DFT results

r2SCAN+rVV10 gives MgMoTeO6 (space group P2_12_12, orthorhombic) a formation energy of -2.05 eV per atom.

r2SCAN predicts that InZr4S8 (space group R-3m) has a formation energy of -1.65 eV per atom.

r2SCAN predicts that Mg2Zr3Pd3 (space group P6_3/mcm, hexagonal) has a formation energy of -0.56 eV per atom.

r2SCAN predicts that Zr2Zn (space group I4/mmm, tetragonal) has a formation energy of -0.20 eV per atom.

vdW-DF3-opt2 gives Ta2Te3 (space group C2/m) a formation energy of -0.34 eV per atom.

r2SCAN gives Hf8Ti24N32Cl (space group Amm2, orthorhombic) (spin polarisation off) a formation energy of -1.80 eV per atom.

r2SCAN+rVV10 gives CaSiO3-walstromite a formation energy of -3.31 eV per atom. Measurements on it find a formation enthalpy of -1630 kJ/mol (wollastonite, 298 K, derived from reaction equilibria, phase equilibrium experiments).

HSE06 predicts that Ag3AuTa12O32 (space group P222, orthorhombic) has a formation energy of -2.54 eV per atom.

r2SCAN gives RbPt5Ge2 (space group P4/mmm, tetragonal) a formation energy of -0.26 eV per atom.

HSE06 predicts that CaPt7(SO4)8 (space group P-1) has a formation energy of -1.11 eV per atom.

r2SCAN predicts that Nb4V3 (space group Fmmm) (no spin) has a formation energy of 0.03 eV per atom.

r2SCAN+rVV10 gives Rb2Pb2O3 (space group I2_13, cubic) a formation energy of -1.42 eV per atom.

r2SCAN gives Ti5MoN6 (space group P-3m1, trigonal) a formation energy of -1.66 eV per atom.

r2SCAN predicts that Y2CuGeBi (space group P6_3/mmc, hexagonal) has a formation energy of -0.89 eV per atom.

r2SCAN predicts that Cd15CrSi16N32 (space group P1, triclinic) has a formation energy of -0.73 eV per atom.

HSE06 predicts that CuBSeS (space group Cc, monoclinic) has a formation energy of -0.34 eV per atom.

r2SCAN+U gives LaMnSbO6 (space group P312, trigonal) a formation energy of -2.44 eV per atom.

r2SCAN gives BaYNi (space group Cmcm, orthorhombic) a formation energy of -0.12 eV per atom.

r2SCAN gives PrMnO4 (space group I4_1/amd, tetragonal) a formation energy of -2.58 eV per atom.

HSE06 predicts that Nd3GaO6 (space group Cmc2_1, orthorhombic) has a formation energy of -3.14 eV per atom.

r2SCAN predicts that MnBO3 (space group C2/c, monoclinic) has a formation energy of -2.32 eV per atom.

r2SCAN+rVV10 gives Na3InCl6 (space group P-31c, trigonal) a formation energy of -1.88 eV per atom.

r2SCAN predicts that Ca2Pd6Be (space group Fm-3m, cubic) has a formation energy of -0.66 eV per atom.

r2SCAN+rVV10 gives CuRhTe4 (space group P2/m) a formation energy of -0.26 eV per atom.